DFT (r2SCAN) gives interstitial B at the I2 stacking fault on (0001) in hexagonal Re [P6₃/mmc] a Bader charge on B at the most stable fault site of -0.77 e, a nearest-neighbour distance of B at the lowest-energy site in the fault of 2.072 Å, a Bader charge on B in the bulk-like region far from the fault of -0.78 e, a distance between B and its closest neighboring atom, far from the fault of 2.063 Å and a relaxation volume far from the fault of 7.4 Å3.

DFT (r2SCAN) predicts that Al on B's site in h-BN [P63/mmc] (at the measured lattice, charge 0, atom: B with 3 N at 1.43 to 1.50 Å, 2.7 Å from the defect) has a ground-state partial charge on boron from Bader analysis of 2.21 e and a Bader charge difference Δq of B (defective minus pristine crystal) of -0.01 e.